Crystal, Case, Method, Specific surface energy [J m-2]
perovskite SrGeO3(211) surface, terminated by half a plane of O over SrGeO, DFT-r2SCAN, 1.0